{"compound": "Sn₂Ge₃SiN₈", "space_group": "Imm2", "system": "Si_Ge⁰ (4-fold site), 28-atom supercell, referenced to the pure elements", "method": "BEEF-vdW", "remark": "doubtful: it includes the strain energy of another functional's geometry", "defect formation enthalpy ΔH_f [eV]": -1.89}